Compound; Symmetry; Case; Method; Result
trigonal AgIn₂; P-3m1; (10-11)-oriented surface, 13.4 Å thick; PBE; density of states within about 0.2 eV of the Fermi energy 0.442 states/eV per atom
ScBiAl2O6; R3; -; PBE; εs 28.6
H4MgCdO4; C2/m; -; PBE+D3(BJ); atomic volume 9.0 Å³ per atom
rhombohedral AlGaIn₂O₆; R3; neutral Liᵢ, 40 atoms/cell; LDA; "computed maximum bandgap in the neighbourhood of the Fermi energy 1.715 eV; computed energy gap between occupied and unoccupied states 0.000 eV"